{"formula": "Cu₃O₂(BO₃)", "sg": "#14", "case": "(101̄) face", "xc": "r²SCAN", "adsorption energy of H by r2SCAN [eV]": -2.42, "adsorption energy of CH3 by r2SCAN [eV]": -0.98, "adsorption energy of H less that of CH3 by r2SCAN [eV]": -1.44}
{"formula": "Ti₆PdGaN₂ (100)", "sg": "#225", "xc": "r²SCAN", "adsorption energy of H by r2SCAN [eV]": -0.97, "adsorption energy of OH by r2SCAN [eV]": -2.465, "adsorption energy of H less that of OH by r2SCAN [eV]": 1.49}